First-principles data

Task: estimate the DFT (r2SCAN) result for heavily beryllium-doped AlSb (F-43m, 1.1×10²¹ dopant atoms/cm³ on 6.25% of the aluminum sites) (periodic array of neutral dopants, at the undoped r2SCAN+rVV10 lattice, no spin-orbit coupling) (remark: not checked against measurements).
Answer: hole–dopant scattering potential (rms matrix element × cell volume) for states 0.72 Å⁻¹ apart and 0.22 eV from the band edge 37 eV Å³

Q: What does TASK on r²SCAN geometries give for carbon-doped InSb (F-43m) with a dopant concentration of 2.3×10²⁰ atoms/cm³ (1.56% of the antimony replaced) (periodic array of neutral dopants, at the undoped r2SCAN+rVV10 lattice, no spin-orbit coupling) (remark: not checked against measurements)?
A: The hole–dopant scattering potential (rms matrix element × cell volume) for states 0.42 Å⁻¹ apart and 0.18 eV from the band edge is 11 eV Å³.

Q: What does HSE06 on r²SCAN geometries give for heavily germanium-doped BP (F-43m, 1.3×10²¹ dopant atoms/cm³ on 3.12% of the phosphorus sites) (periodic array of neutral dopants, at the undoped r2SCAN lattice, no spin-orbit coupling) (remark: not checked against measurements)?
A: The hole–dopant scattering potential (rms matrix element × cell volume) for states 0.69 Å⁻¹ apart and 0.43 eV from the band edge is 79 eV Å³.

Q: What does TASK on r²SCAN geometries give for heavily beryllium-doped BP (F-43m, 2.7×10²¹ dopant atoms/cm³ on 6.25% of the boron sites) (periodic array of neutral dopants, at the undoped r2SCAN lattice, no spin-orbit coupling) (remark: not checked against measurements)?
A: The hole–dopant scattering potential (rms matrix element × cell volume) for states 0.98 Å⁻¹ apart and 0.48 eV from the band edge is 84 eV Å³.